Calculated properties

## CoCp2 adsorbed on TiN(111), with a full layer of O in the places of the next N, coverage 1.08 per nm², intact
r2SCAN+rVV10 results
remark: an idealized termination
shortest nonbonded distance from adsorbate H to surface Ti: 3.01 Å
largest change in Co-C bond length on adsorption: -0.086 Å
largest change in C-C bond length on adsorption: 0.023 Å